With r²SCAN with HSE06 band edges, we obtain for an Al substitutional on Ge in SrGa₂Ge₂O₈ (space group P2₁/c, #14) (4e position (0.06, 0.08, 0.74), grown under conditions most conducive to this defect) (remark: further charges may be stable) a formation energy (charge 0, Fermi level at VBM) of 1.90 eV and a formation energy (charge -1, Fermi level at VBM) of 3.94 eV. Calculations on interstitial K in bixbyite In₂O₃ (space group Ia3̄, #206) with r²SCAN with HSE06 band edges yield a donor level (+/0) above Ev of 2.57 eV and a donor ionization energy (+/0) of 0.03 eV. Calculations on Cu₂SO₄ (space group C2/c, #15) (300 K) with DFT-r2SCAN yield a median heat-carrier lifetime in the most thermally conductive direction of 1.6 ps. Calculations on Sm₂O₂Te (space group I4/mmm, #139) with DFT-r2SCAN yield a formation energy per atom of -3.22 eV per atom. Calculations on La₆IrBr₁₀ (space group P1̄, #2) with r²SCAN+rVV10 yield a conduction-band effective mass of 23.00 m₀. Calculations on holes in BaH2SiP4O14 (space group P-1) with r²SCAN+SOC (remark: The holes are so heavy that they may hop rather than move in bands, which the calculation assumes) yield a maximum power factor divided by relaxation time at 900 K of 11 ×10¹⁰ W/(m K² s). With DFT-r2SCAN, we obtain for SrCa₂Ga (space group Pnma, #62) a strontium electric field gradient (Vzz) of -5.50 ×10²¹ V/m², an asymmetry parameter of the electric field gradient at Sr of 0.96, a Sr quadrupolar coupling constant CQ (absolute value) of 40.6 MHz, a Sr NQR frequency ν_NQR (highest line) of 6.23 MHz, a calcium electric field gradient (Vzz) of 2.83 ×10²¹ V/m² and an asymmetry parameter of the electric field gradient at Ca of 0.40. With r²SCAN+rVV10, we obtain for Tl₂CdSnS₄ (space group I4̄2m, #121) a √⟨u²⟩ per Cartesian component for Tl at 298 K of 0.200 Å, a √⟨u²⟩ per Cartesian component for Cd at 298 K of 0.169 Å, a √⟨u²⟩ per Cartesian component for Sn at 298 K of 0.120 Å and a √⟨u²⟩ per Cartesian component for S at 298 K of 0.130 Å. Calculations on CoNi₂PtN (space group P4/mmm, #123) with r²SCAN+SOC yield a local orbital moment on Co for spin quantisation along the c axis of 0.036 μ_B, a Co orbital moment for magnetization along [110] of 0.051 μ_B and a Ni orbital moment for magnetization along [110] of 0.011 μ_B. With r²SCAN+rVV10, we obtain for Rb₂Sm₂US₆ (space group C2/m, #12) a U-site m_spin magnitude (incl. SOC, excl. 4f moments) of 1.77 μ_B. Calculations on half-Heusler ErAuSn (space group F-43m) with GW (G0W0 from HSE06) (remark: 4f levels left out) yield a computed band-gap energy of 0.16 eV. With DFT-r2SCAN, we obtain for NaVO2F2 (space group P21) a u_rms(O) along a at 298 K of 0.134 Å, a b-axis RMS displacement of O at 298 K of 0.118 Å, an rms thermal displacement of O atoms parallel to c at 298 K of 0.115 Å, a u_rms(F) along a at 298 K of 0.094 Å, a b-axis RMS displacement of F at 298 K of 0.113 Å and an rms thermal displacement of F atoms parallel to c at 298 K of 0.132 Å. With DFT-r2SCAN, we obtain for 197Au Mössbauer spectroscopy of Y₂Pd₃Au₃ (space group R32, #155) an Au quadrupole splitting of -2.73 mm/s, a gold electric field gradient (Vzz) of -25.3 ×10²¹ V/m² and an asymmetry parameter of the electric field gradient at Au of 0.34. Calculations on CeTcIrSi2 (space group I-4m2) with DFT-r2SCAN yield an Ir quadrupolar coupling constant CQ (absolute value) of 328 MHz and an Ir NQR frequency ν_NQR (highest line) of 164 MHz. With r²SCAN+rVV10, we obtain for the 197Au Mössbauer spectrum of Au2RuCl6 (space group C2/c) an Au quadrupole splitting of -3.12 mm/s, a gold electric field gradient (Vzz) of -29.1 ×10²¹ V/m² and an asymmetry parameter of the electric field gradient at Au of 0.25. With HSE06+SOC, we obtain for the junction between In₀.₃₁₂₅Al₀.₆₈₇₅N and Al₀.₉₃₇₅Ga₀.₀₆₂₅N (substrate: GaN(0001)) (remark: this method failed a lab check: barrier for holes) a VBO (In₀.₃₁₂₅Al₀.₆₈₇₅N relative to Al₀.₉₃₇₅Ga₀.₀₆₂₅N) of 0.242 eV. Calculations on 197Au Mössbauer spectroscopy of Ba₄AuTe₃ (space group Pmmm, #47) with r²SCAN+rVV10 yield an Au quadrupole splitting of 1.30 mm/s, a gold electric field gradient (Vzz) of 12.2 ×10²¹ V/m² and an asymmetry parameter of the electric field gradient at Au of 0.08. With DFT-r2SCAN, we obtain for BaCa₃Rh (space group Pm3̄m, #221) a barium electric field gradient (Vzz) of -0.33 ×10²¹ V/m², an asymmetry parameter of the electric field gradient at Ba of 0.00, a Ba quadrupolar coupling constant CQ (absolute value) of 1.87 MHz and a Ba NQR frequency ν_NQR (highest line) of 0.933 MHz. With DFT-HSE06, we obtain for SrAlIrO₆ (space group P312, #149) a max. abs. magnetic moment per Ir atom (within atomic spheres) of 0.75 μ_B and a max. abs. magnetic moment per O atom (within atomic spheres) of 0.22 μ_B. With r²SCAN+rVV10, we obtain for C₄H₇NO₄ (space group P2₁, #4) a u_rms(C) along a at 298 K of 0.138 Å, a b-axis RMS displacement of C at 298 K of 0.124 Å, an rms thermal displacement of C atoms parallel to c at 298 K of 0.095 Å, a u_rms(H) along a at 298 K of 0.197 Å, a b-axis RMS displacement of H at 298 K of 0.185 Å and an rms thermal displacement of H atoms parallel to c at 298 K of 0.161 Å. Calculations on a Nb substitutional on Zr in ordered Hf₀.₈₇₅Zr₀.₁₂₅O₂ (space group P1̄, #2) (in the growth environment that most promotes this defect) with r²SCAN with HSE06 band edges yield a formation energy (charge +1, Fermi level at VBM) of -3.38 eV, a formation energy (charge 0, Fermi level at VBM) of 0.44 eV and a formation energy (charge -1, Fermi level at VBM) of 4.90 eV. Calculations on Pd(AsF₆)₂ (space group P1̄, #2) with r²SCAN+rVV10 yield a √⟨u²⟩ per Cartesian component for Pd at 0 K of 0.039 Å, a √⟨u²⟩ per Cartesian component for As at 0 K of 0.039 Å and a √⟨u²⟩ per Cartesian component for F at 0 K of 0.065 Å. Calculations on Co2Ni7 (space group P-31m) with DFT-r2SCAN yield a lowest plasmon energy of 11.47 eV. With r²SCAN+rVV10, we obtain for RbLiHgSe₂ (space group I4̄m2, #119) a mercury electric field gradient (Vzz) of 2.09 ×10²¹ V/m², an asymmetry parameter of the electric field gradient at Hg of 0.00, a Hg quadrupolar coupling constant CQ (absolute value) of 19.6 MHz and a Hg NQR frequency ν_NQR (highest line) of 9.80 MHz.